Simulation summary

According to GGA-PBEsol, the (2-21) Sc7Ti4N12 surface [P-1, triclinic] has a work function Φ of 3.34 eV.
At the r2SCAN+rVV10 level, the (109) Ta2WSi6 surface [I4/mmm, tetragonal] shows a work function Φ of 4.40 eV.
According to r²SCAN, the (041) Ta2NbB2 surface [Cmmm, orthorhombic] has a work function Φ of 4.57 eV.
According to r²SCAN, the (0001) Re6OsIr surface [P-3m1, trigonal] has a work function Φ of 4.90 eV.
At the r²SCAN level, the (110) Sc3ZnN surface [Pm-3m, cubic] shows a work function Φ of 2.64 eV.
At the r²SCAN level, the (10-12) Zr4CN3 surface [P-3m1, trigonal] shows a work function Φ of 3.23 eV.
At the r²SCAN level, the (0001) AlNb3O6 surface [P6322, hexagonal] shows a work function Φ of 4.91 eV.
At the r²SCAN level, the (110) NdCrBeB3 surface [Cmmm, orthorhombic] shows a work function Φ of 3.88 eV.
At the r²SCAN level, the (11-21) NaPd3Ge2 surface [P6/mmm, hexagonal] shows a work function Φ of 4.59 eV.
According to r²SCAN, the (10-1) Ti2NbC2 surface [C2/c, monoclinic] has a work function Φ of 3.84 eV.
According to r²SCAN, the (010) OsIr2ZnGa2Ge2 surface [Pnn2, orthorhombic] has a work function Φ of 4.74 eV.
At the GGA-PBEsol level, the (10-12) Ti2NbC2N surface [P63/mmc, hexagonal] shows a work function Φ of 3.37 eV.
At the r²SCAN level, the (02-21) Pt2Ga3 surface [P-3m1, trigonal] shows a work function Φ of 4.39 eV.
According to r²SCAN, the (210) WCoB surface [Pnma, orthorhombic] (ISPIN = 1) has a work function Φ of 5.01 eV.
According to r2SCAN+rVV10, the (011) NbO2 surface [P21/c, monoclinic] has a work function Φ of 3.69 eV.
According to r²SCAN, the (101) surface of Na7Ca2Pd [P4/mmm] has a work function Φ of 2.70 eV.